First-principles data

At the r2SCAN molecular dynamics level, one impact of a neutral 50 eV Xe atom on bare Si(100), with buckled dimers (p(2×2)) (incident along the normal, on a line that passes 1.79 Å from Si at the top and 0.84 Å from Si 1.4 Å below the top, slab at 0 K, depths below the host's highest atom, negative above it) (remark: one trajectory, not a mean) shows a distance from the projectile to its nearest atom (at 48.9 fs) of 1.98 Å, a distance from the projectile to its nearest atom (at 175 fs) of 2.83 Å, a distance from the projectile to its nearest atom (at 457 fs) of 3.01 Å, a distance from the projectile to its nearest atom (at 751 fs) of 3.44 Å and a distance from the projectile to its nearest atom (at 1045 fs) of 3.66 Å.

At the HISS + transition-state theory with a kT/h prefactor level, oxygen vacancy (V_O) in the vicinity of the GeO₂/Ge(001) interface (0.6 Å into the amorphous GeO2 from interface 1, total charge 0, reaction: among the atoms of Ge-Ge + NH3, a step that breaks N-H and forms Ge-H) (remark: one path at one site in one model; a more direct path may be much lower; an end point may not be fully relaxed; not checked against measurements) shows a log10 of the zero-point-corrected reverse rate per second (at 125 °C) of 7.9 and a log10 of the zero-point-corrected reverse rate per second (at 400 °C) of 10.2.

At the r²SCAN level, a free-standing wire, 0.48 nm across and running along [100], of Al₂Au in Fm-3m (6 atoms/cell, cell formula Al₄Au₂) (remark: another spin state competes) shows a density of states at the Fermi level of 0.471 states/(eV atom).

According to HSE, the aluminum-carbon pair (Al(C)–Cᵢ) in diamond (C) (charge -2, spin 1/2, about Cs symmetry, nucleus: Al with 5 C at 1.80 to 2.04 Å, part of the defect, 2.4 Å from the atom with the most spin) has a quadrupole coupling eQVzz/h of ²⁷Al of -8.17 MHz, a field-gradient asymmetry η of 0.46, a net spin on the atom (in its Voronoi cell) of 0.002 electrons and a net p spin on the atom (in its PAW sphere) of 0.001 electrons.

According to ωB97X-D3(BJ), the gas-phase exchange Pt(CH₃)₂(cod) + SiCl₄ = Pt(CH₃)(cod)Cl + SiCl₃CH₃ (cod: 1,5-cyclooctadiene) has a Pt-C distance (reacting bond in the first reactant) of 2.06 Å, a Pt-C Mayer bond order (reacting bond in the first reactant) of 0.93, a Hirshfeld charge on the Pt in the first reactant of 0.36 e, a Si-Cl distance (reacting bond in the second reactant) of 2.02 Å, a Si-Cl Mayer bond order (reacting bond in the second reactant) of 1.25 and a Hirshfeld charge on the Si in the second reactant of 0.34 e.

According to r²SCAN, an O atom (bonded to 3 In and 1 Zn; 2.95 Å from the defect) at interstitial H (charge -1; as a hydroxyl; nearest metals Zn at 2.5 Å, Ga at 2.7 Å, In at 2.7 Å, Zn at 2.7 Å and In at 2.9 Å) in amorphous InGaZnO_x (In/Ga/Zn molar ratio 3/1/1) (remark: not checked against measurements; a learned potential made the glass; it may ionize in a larger cell; metals trap two of the electrons, and in HSE06 such forms are almost never as stable as charge +1; without the cell's charged background, about 0.2 eV higher per unit of positive charge; with the core hole its sign may differ) has an initial-state O 1s binding-energy shift (relative to its element's mean in the defect-free film) of 0.20 eV and an initial-state O 1s binding-energy shift (relative to the same atom without the defect) of -0.19 eV.

According to ωB97M-V/C-PCM//B3LYP-D4, the aqueous cleavage of the Ge-F bond of Ge(OH)3-F by F⁻ (with 3 extra explicit water molecules and 1 M etchant, via an associative route) (remark: this method missed its lab check) has a Gibbs energy barrier at 25 °C (largest rise from the reactants or any minimum reached first) of 33.9 kJ/mol and a log10 of the Eyring rate per bond in s⁻¹ (25 °C, 1 mol/L of etchant) of 6.9.

At the r²SCAN level, a near-interface Ga dangling bond (three N neighbours) with an extra F, Si₃N₄ on polar-face Al₀.₂₅Ga₀.₇₅N (0.6 Å inside Al₀.₂₅Ga₀.₇₅N from interface 1, where its (0001) metal face meets Si₃N₄) (remark: one site in one model; shallow levels aren't counted; a lower structure may be missing; the passivant also bonds to other atoms; the carrier is trapped on other atoms nearby) shows a stable charge with the Fermi level at the VBM of Al0.25Ga0.75N of 1 e and a stable charge with the Fermi level at the CBM of Al0.25Ga0.75N of 0.00 e.

At the transition-state theory with Eckart tunneling on CCSD(T)//ωB97X-D3(BJ) level, the gas-phase oxygen transfer RhH(CO)3 + N2O → RhH(O)(CO)3 + N2 (remark: the same calculation in ωB97M-V missed its lab check on rates; part of the path wasn't followed, so the barrier may be higher; a far lower saddle may exist; its basis overbinds saddles with such heavy atoms, so the barrier is probably too low) shows a log10 of the rate constant in cm³ molecule⁻¹ s⁻¹ (100 °C, high-pressure limit) of -37.0, a log10 of the rate constant in cm³ molecule⁻¹ s⁻¹ (200 °C, high-pressure limit) of -31.8, a log10 of the rate constant in cm³ molecule⁻¹ s⁻¹ (300 °C, high-pressure limit) of -28.4 and a log10 of the rate constant in cm³ molecule⁻¹ s⁻¹ (400 °C, high-pressure limit) of -26.0.

At the r2SCAN-D4//ωB97X-D3(BJ) level, the product complex of the gas-phase abstraction Al(CH3)3 + NH2 → Al(CH2)(CH3)2 + NH3 (doublet) (remark: not checked against measurements) shows an enthalpy at 298 K relative to the separated reactants of -133.3 kJ/mol.

According to r2SCAN molecular dynamics, the recoil ejection of SiF from the surface of initially bare β-Si3N4(10-10), then modified (added HF: 0.8 per nm²) (SiF with 3 Si-N bonds to the surface given 15.37 eV of translational energy straight out along the normal, its Si starting 1.58 Å under the highest atom, single run in a 1.32 nm² cell at 0 K) has a rise of the SiF (at 96.31 fs) of 3.53 Å.

At the LAK ΔSCF on r2SCAN geometries level, an N atom (bonded to 5 Ti at 2.09 to 2.21 Å and 1 Hf at 2.16 Å; 3.0 Å from the defect's centre; in the electrode's outer plane) at F on N's site (in the electrode's outer plane) in a stack of MIM structure with a monoclinic HfO₂(010) dielectric and TiN(001) electrodes (remark: atoms' shifts narrowly missed their lab check; one small model of the interface; the stack has a lower, rebuilt form) shows a core-level N 1s binding-energy shift (relative to the same atom without the defect) of 0.20 eV.